Computed values

Crystal & Symmetry & Theory & Bulk modulus [GPa] \\
\hline
AgBiO2 & No. 11 & r²SCAN+D4 & 51 \\
Zn8Ti7TcN16 & No. 1 & r²SCAN & 170 \\
U2Ir3Ga & No. 194 & r²SCAN & 199 \\
CeHf2N4 & Pnma & r²SCAN & 201 \\